[vdW-DF2] Ta5TiC5Si (Cm): density of states within about 0.4 eV of the Fermi level = 0.340 states/eV per atom
[r²SCAN] Pt3Ni5 (Cmmm): density of states within about 0.4 eV of the Fermi level = 1.119 states/eV per atom, spin polarisation near the Fermi level = -63.39 %, largest spin moment on one atom = 0.853 μB
[GGA-PBEsol] CoPt2Ni9 (P4/mmm): density of states within about 0.4 eV of the Fermi level = 1.435 states/eV per atom, spin polarisation near the Fermi level = -57.00 %, largest spin moment on one atom = 1.844 μB
[r²SCAN] Ge2MnTe4 (R-3m), Sn substituting for Mn, 1 in 4: density of states within about 0.4 eV of the Fermi level = 0.370 states/eV per atom, spin polarisation near the Fermi level = 32.60 %, net spin moment of the cell = 10.47 μB, largest spin moment on one atom = 4.038 μB
[HSE] CaNi5Al7 (Imm2), Ca_Al^{×} defect (next to 5 Al, 2 Ca and 5 Ni), 26-atom cell: density of states within about 0.4 eV of the Fermi level = 0.344 states/eV per atom
[HSE03] Ta4WC2N3 (P3m1): density of states within about 0.4 eV of the Fermi level = 0.241 states/eV per atom
[GGA-PBEsol] ScPd2Ag (P4/mmm), Cd_Ag defect, 1 in 8: density of states within about 0.4 eV of the Fermi level = 0.620 states/eV per atom
[HSE] Sc10Sb3As3 (P-62m): density of states within about 0.4 eV of the Fermi level = 0.587 states/eV per atom
[r²SCAN] Ta2V3W (R-3m), neutral V vacancy, 24-atom cell: density of states within about 0.4 eV of the Fermi level = 0.754 states/eV per atom
[GGA-PBEsol] YUBi2 (P4/mmm): density of states within about 0.4 eV of the Fermi level = 1.908 states/eV per atom, spin polarisation near the Fermi level = 84.98 %, shear modulus (Hill average) = 18.16 GPa, Young's modulus (Hill average) = 49.76 GPa, largest spin moment on one atom = 2.378 μB, Poisson's ratio (Hill average) = 0.370
[LDA] YTaN2 (R-3m), S_N defect, 1 in 14: density of states within about 0.4 eV of the Fermi level = 0.341 states/eV per atom
[r2SCAN+SOC] La2Pd4ZnAl3 (C222): density of states within about 0.4 eV of the Fermi level = 0.648 states/eV per atom
[r²SCAN] CaIrPtSi2 (Cmme), Ru_Ir defect, 1 in 6: density of states within about 0.4 eV of the Fermi level = 0.360 states/eV per atom
[TASK] TiIrSi (Pnma), Hf_Ti defect, 12.5% Hf: density of states within about 0.4 eV of the Fermi level = 0.556 states/eV per atom
[GGA-PBEsol] CoPd6Zn (P4/mmm), neutral Zn vacancy, 32-atom cell: density of states within about 0.4 eV of the Fermi level = 1.175 states/eV per atom, spin polarisation near the Fermi level = -32.31 %, largest spin moment on one atom = 2.096 μB
[r2SCAN+SOC] YNi3Zn2 (Cmmm): density of states within about 0.4 eV of the Fermi level = 0.587 states/eV per atom
[HSE] Sc2AsS (R-3m), Mo_Sc defect, 1 in 14: density of states within about 0.4 eV of the Fermi level = 0.266 states/eV per atom
[r²SCAN] MoIr7 (Fm-3m), Co_Ir defect (next to 12 Ir), 1 in 28: density of states within about 0.4 eV of the Fermi level = 0.760 states/eV per atom, spin polarisation near the Fermi level = -0.92 %
[r2SCAN+SOC] NbAu2 (P6/mmm), Cd_Nb defect, 1 in 9: density of states within about 0.4 eV of the Fermi level = 0.387 states/eV per atom
[HSE] PdNiAuIn (Pmmm): density of states within about 0.4 eV of the Fermi level = 0.206 states/eV per atom
[SCAN] SnSi4C3Ge2 (P3m1), C_Ge^{×} defect (site 1 of 2), 30-atom cell: density of states within about 0.4 eV of the Fermi level = 0.103 states/eV per atom
[HSE] La3GaO (C2/m): density of states within about 0.4 eV of the Fermi level = 0.652 states/eV per atom
[LDA] CuTi2Bi3 (P-4m2), Bi_Ti^{×} defect, 24-atom cell: density of states within about 0.4 eV of the Fermi level = 0.717 states/eV per atom
[rMS-RPBEl] Sn6CGe5 (P1): density of states within about 0.4 eV of the Fermi level = 0.184 states/eV per atom